Calculated properties

Task: estimate the rVV10 result for gamma-InSe (space group R3m, no. 160) ([1-100]–[0001] shear strain: +3%).
Answer: minimum optical phonon frequency ω_min at the Γ point (imaginary modes negative) 36.50 1/cm

Q: What does PET-OMat-S (machine-learned potential) give for Ag2 Au1 Sn1 (space group I-4m2, no. 119)?
A: The minimum optical phonon frequency ω_min at the Γ point (imaginary modes negative) is 68.90 1/cm.